DFT results

| Compound | Theory | Remark | Result |
|---|---|---|---|
| hydrogen interstitial defect in amorphous In-Si-Zn oxide of metal composition In:Si:Zn = 3:1:2 | DD-PBE0 | a learned potential made the glass; not checked against measurements | inter-sample SD of the (+1/-1) defect transition level from each charge state's minimum-energy site (non-hydride configurations excluded at q = -1) 0.15 eV |
| interstitial hydrogen in amorphous indium germanium oxide (In:Ge = 5:1) | HSE06 (relaxed in HSE06) | a learned potential made the glass; not checked against measurements; the RPA puts such levels lower in energy; some of its traps are shallow in r2SCAN, and may ionise in a larger cell | sample-to-sample standard deviation of the ε(+1/-1) charge transition level, each charge state at its most stable site 0.18 eV |